Computed values

| Formula | Theory | Result |
|---|---|---|
| PF/Ni2Al3(10-11) (Al-terminated) | rev-vdW-DF2 | shortest interfacial P–Al bond, adsorbate P to surface Al 2.50 Å; d(F–P) in the adsorbate 1.66 Å |
| PCH3 on Al/Cu-terminated η2-CuAl(001) (axis setting b < c < a) | rev-vdW-DF2 | shortest interfacial P–Al bond, adsorbate P to surface Al 2.49 Å; shortest interfacial P–Cu bond, adsorbate P to surface Cu 2.57 Å; d(C–H) in the adsorbate 1.10 Å; d(C–P) in the adsorbate 1.87 Å |